Simulation summary

| crystal | space group | method | reflectance (450 nm) [%] | reflectance (550 nm) [%] | reflectance (633 nm) [%] | reflectance (650 nm) [%] |
|---|---|---|---|---|---|---|
| Al2Zr8C3N3 | P-3m1 | r²SCAN | 48 | 58 | 57 | 57 |
| NbWRhIr | I-4m2 | r²SCAN | 61 | 62 | 58 | 57 |